pyrargyrite Ag<sub>3</sub>SbS<sub>3</sub> was studied in r2SCAN meta-GGA (remark: has imaginary modes), where its minimum phonon frequency (negative if imaginary) equals -13 cm^-1 and its upper limit of the phonon spectrum equals 335 cm^-1.
Within r2SCAN + SOC, electrons in BaSr2O3 (space group Immm) is found to have a peak relaxation-time-normalized power factor at 300 K of 10 ×10¹⁰ W/(m K² s), a peak relaxation-time-normalized power factor at 600 K of 29 ×10¹⁰ W/(m K² s) and a peak relaxation-time-normalized power factor at 900 K of 50 ×10¹⁰ W/(m K² s).